Computed values

1. CuKS3Ti (space group Cmcm, No. 63): r²SCAN magnetic moment 0.00 μB/atom
2. Ge2Sb2TiW (space group P4mm, No. 99): r²SCAN magnetic moment 0.00 μB/atom
3. AlLi13Si2Te4 (space group P-4m2, No. 115): r²SCAN+rVV10 magnetic moment 0.00 μB/atom
4. Ti7Ge16O45(TeO3) (space group P1): HSE06 magnetic moment 0.00 μB/atom